Simulation summary

compound; symmetry; system; method; remark; work function φ [eV]; measured
Pd2 Sb1 Y1; -; (11-20)-oriented film, approximately 11 Å thick, indexed in the ordered unit cell, with Au on the outermost Pd sites; SG4; -; 4.29; -
Mn3Sn; P63/mmc; (10-10) surface, 4.6 Å film; HSE06; doubtful; 4.19; -
Co2 Ni2 Pt1; #166; (10-11) facet, film thickness 4.4 Å; r2SCAN; -; 4.76; -
Cu1 Ta5; #12; (110) facet, film thickness 9.6 Å; HSE06; -; 3.80; -
HfTiNbN3; P3m1; (11-20) surface, 9.3 Å film; HSE06; -; 2.87; -
Al3 Ga1 La1; #107; (100) facet, film thickness 8.5 Å; LDA; -; 3.98; -
NbMoN; P4/nmm; (100) surface, 10.8 Å film; HISS; -; 3.75; -
alpha-Ti; P63/mmc; (10-11) surface, 11.0 Å film; HSE06; -; 3.70; Ti (hcp, P63/mmc): work function 4.17 eV (298.15 K)